Crystal & System & Functional & Remark & Log10 of the reaction probability per collision from the gas (300 °C, if the layer doesn't block it) \\
\hline
HCOOH(ad) → CHOH(ad) + O(ad) on Cp/Ru(10-15) (Cp precoverage 1.8 × 10¹⁴ cm⁻²) & simulation cell of 1.69 nm² in the surface plane & harmonic transition-state theory on RPBE//rev-vdW-DF2 & any barrier to entering the layer is left out & -8.4 \\
reaction MoCp2Cl2* → MoCpCl2* + (Cp)* on Mo(110) precovered with 9.1 NH per nm² & simulation cell of 1.75 nm² in the surface plane & harmonic transition-state theory on RPBE//rev-vdW-DF2 & the layer has a lower arrangement that the search missed; the layer rearranges into a higher form than its reference, and a lower one may exist; any barrier to entering the layer is left out; only an estimate, as no saddle converged; may be too fast, as any rise to the separated fragments isn't counted & -18.1 \\
reaction Co(acac)3* → Co(CH3C(O)CHC(CH2)O)(acac)2* + H* on Si-terminated CoSi2(111) precovered with 2.0 acac per nm² & 1.49 nm² cell, acac: acetylacetonate & harmonic transition-state theory on RPBE//rev-vdW-DF2 & may be too fast, as any rise to the separated fragments isn't counted & -28.9 \\
the reaction CH3OH* → CH2OH* + H* on Ir(111) precovered with 9.7 O per nm² & 1.03 nm² cell & harmonic transition-state theory on r2SCAN+rVV10//rev-vdW-DF2 & the same calculation in rev-vdW-DF2 missed its lab check on clean surfaces' barriers; the barrier may be too high, as the path starts above the reactants' lowest state; the layer rearranges into a higher form than its reference, and a lower one may exist; the search may have missed a lower arrangement of the layer & -8.0 \\